{"formula": "near-interface oxygen vacancy in a-Y2O3/a-SiO2", "case": "1.3 Å from interface 1 in a-SiO2, coordinated by 2 Si and 1 Y", "xc": "HSE06", "remark": "one site in one model; a metastable level; includes a wider rearrangement of the stack; not converged with the cell's size; this method missed its lab check; includes rebonding", "vertical charge transition level above the VBM of amorphous Y2O3 (charge +1 → +2) [eV]": 0.20, "E_relax after vertical transition (+1 → +2) [eV]": 2.63, "ΔQ between the relaxed geometries of charge states +2 and +1 [amu^½ Å]": 9.1}